Task: estimate the CCSD(T)//ωB97X-D3(BJ) result for gaseous FeF (name: iron monofluoride) (remark: not checked against measurements).
Answer: anion vertical detachment energy 1.48 eV